When a 4-atom Ru cluster on the bare TiN(100) surface (most stable structure located, not reacted with the substrate) is calculated with RPBE (remark: the same calculation in r2SCAN+rVV10 missed its lab check), the cluster binding energy per atom vs. separated adatoms on the surface (positive = bound) is 0.86 eV, the adatom detachment energy (one atom, final state an isolated adatom) is 1.32 eV, the formation energy per atom with respect to bulk metal is 1.97 eV, the mean adsorption energy per atom relative to free atoms (positive = exothermic) is 4.00 eV and the energy to split into supported clusters of 2 and 2 atoms is 1.57 eV.
We ran r2SCAN+rVV10 on Ru_2 on clean Si(100)-p(2×2) with buckled dimers (putative global minimum, including any reaction with the surface) (remark: this method missed its lab check; it reacts with the surface, and a lower structure may well be missing) and found that its cluster binding energy per atom vs. separated adatoms on the surface (positive = bound) is 0.72 eV, its formation energy per atom with respect to bulk metal is 0.99 eV and its mean adsorption energy per atom relative to free atoms (positive = exothermic) is 5.68 eV.
We ran rev-vdW-DF2 on a cluster of 5 Cu atoms on α-cristobalite SiO2(101) terminated by 2.4 OSi(CH3)3 and 2.4 OH groups per square nanometer (most stable structure located, not reacted with the substrate) (remark: the same calculation in r2SCAN+rVV10 missed its lab check; an atom lies within the surface; may include a change of the surface itself; includes the cost of raising sunken adatoms to the surface) and found that its cluster binding energy per atom vs. separated adatoms on the surface (positive = bound) is 1.46 eV and its adatom detachment energy (one atom, final state an isolated adatom) is 1.57 eV.